Computed values

When a surface O atom (bonded to 3 Al, and to Al of the adsorbate; 2.7 Å below the adsorbate-free surface's top heavy atom) beside the adsorbed product of the step O-H* + AlMe2(OiPr) → O-AlMe(OiPr)* + CH4 on chlorinated α-Al2O3(0001) (5.1 terminal Cl/nm², 5.1 bridging OH/nm²) (surface coverage 0.73 nm⁻²) is calculated with r2SCAN on r2SCAN+rVV10 geometries (remark: the product may have lower forms), the Bader charge of O (ground state) is -1.69 e and the Bader charge of O (with the core hole, counting its charge) is -0.97 e.
We ran DFT-r2SCAN on F substituting for O next to a Ge vacancy in alpha-quartz germanium dioxide (q = -3) and found that its Bader charge of O (mean over 2 atoms 2.6 Å from the defect's centre) is -1.23 e, its Bader charge of O (one atom 3.0 Å from the defect's centre) is -1.23 e, its Bader charge of Ge (one atom 3.3 Å from the defect's centre) is 2.43 e, its Bader charge of Ge (one atom 3.4 Å from the defect's centre, the lower in value of 2 sorts there) is 2.43 e, its Bader charge of Ge (one atom 3.4 Å from the defect's centre, the higher in value of 2 sorts there) is 2.56 e and its Bader charge of O (one atom 3.7 Å from the defect's centre) is -1.25 e.
When Ba on Hf's site next to interstitial Li in monoclinic HfO2 (P21/c) (charge -1) is calculated with DFT-r2SCAN, the Bader charge of O (one atom 0.9 Å from the defect's centre) is -1.33 e, the Bader charge of O (one atom 2.2 Å from the defect's centre) is -1.33 e, the Bader charge of O (one atom 2.4 Å from the defect's centre) is -1.33 e, the Bader charge of Hf (one atom 2.6 Å from the defect's centre) is 2.59 e, the Bader charge of O (one atom 2.7 Å from the defect's centre) is -1.28 e and the Bader charge of Hf (one atom 2.8 Å from the defect's centre) is 2.62 e.
We ran r2SCAN on r2SCAN+rVV10 geometries on an O atom (in CH3O; bonded to C, and to Ta of the surface) of reacted SiMe3(OMe) (split into C3H9Si (on N) and CH3O (on Ta)) on bare cubic TaN(100), distorted (coverage 0.65 per nm²) (remark: the thin slab distorts; the surface is metastable, as it has a lower form; other products may be lower) and found that its Bader charge of O (ground state) is -1.20 e, its Bader charge of O (with the core hole, counting its charge) is -0.73 e and its adsorbate's gain of Bader electrons with the core hole (which overstates the charge transfer) is 0.41.
We ran DFT-r2SCAN on Ga substituting for Ti next to an O vacancy in rutile (titanium dioxide) (q = +1) and found that its Bader charge of O (one atom 1.9 Å from the defect's centre) is -1.22 e, its Bader charge of O (mean over 2 atoms 2.1 Å from the defect's centre) is -1.19 e, its Bader charge of O (one atom 2.3 Å from the defect's centre) is -1.18 e, its Bader charge of Ti (one atom 2.6 Å from the defect's centre) is 2.28 e, its Bader charge of O (mean over 5 atoms 3.0 Å from the defect's centre) is -1.19 e and its Bader charge of Ti (one atom 3.1 Å from the defect's centre) is 2.28 e.
When a surface O atom (bonded to 2 H and 2 La; donating 2 H bonds to O; 0.2 Å above the adsorbate-free surface's top heavy atom) beside reacted SiH2I2 (split into H2ISi (on O) and I (on La)) on hydroxylated hexagonal La2O3(0001), with 10.0 OH per nm² (coverage 0.83 per nm²) is calculated with r2SCAN on r2SCAN+rVV10 geometries (remark: one of several forms of this termination; the surface is metastable, as it has a lower form; other products may be lower), the Bader charge of O (ground state) is -1.37 e.
When a surface O atom (bonded to H and Ga; accepting an H bond from N, donating an H bond to O; level with the adsorbate-free surface's top heavy atom) beside reacted aniline (turned into C6H8N (with H from the slab, with no bond to the surface)) on GaN(0001) with 75% OH and 25% H2O on the top-layer Ga sites (surface coverage 0.95 nm⁻²) is calculated with r2SCAN on r2SCAN+rVV10 geometries (remark: the slab has an unscreened polarization field; the surface is metastable, as it has a lower form; other products may be lower), the Bader charge of O (ground state) is -1.32 e and the Bader charge of O (with the core hole, counting its charge) is -0.80 e.
We ran DFT-r2SCAN on Sc on Hf's site next to a vacancy of O in HfZrO4 (Pc) (polar orthorhombic phase, Hf and Zr in alternate (001) planes, charge -1, on the O site with 2 Hf at 2.13 to 2.25 Å and 2 Zr at 2.13 to 2.26 Å) (remark: the vacancy's electrons may be shared out unevenly) and found that its Bader charge of O (one atom 3.0 Å from the defect's centre) is -1.32 e, its Bader charge of O (one atom 3.1 Å from the defect's centre) is -1.33 e, its Bader charge of O (mean over 2 atoms 3.2 Å from the defect's centre) is -1.34 e, its Bader charge of O (one atom 3.5 Å from the defect's centre) is -1.32 e, its Bader charge of O (one atom 3.6 Å from the defect's centre) is -1.35 e and its Bader charge of O (one atom 4.2 Å from the defect's centre) is -1.33 e.
We ran DFT-r2SCAN on B substituting for Si next to Mg substituting for Si in α-quartz silica (charge -1, atom: O with 1 O at 1.57 Å, 1 Si at 1.82 Å and 1 Mg at 1.92 Å, part of the defect) and found that its Bader charge of O (ground state) is -0.81 e and its change in the Bader charge of O (from the perfect crystal) is 0.81 e.
When a surface O atom (bonded to 2 Zr, and to C of the adsorbate; level with the adsorbate-free surface's top heavy atom) beside intact adsorbed dicobalt hexacarbonyl tert-butylacetylene on pristine (-111) facet of m-ZrO2 (surface coverage 0.75 nm⁻²) is calculated with r2SCAN on r2SCAN+rVV10 geometries (remark: at best metastable, as a reacted form is lower), the Bader charge of O (ground state) is -1.30 e.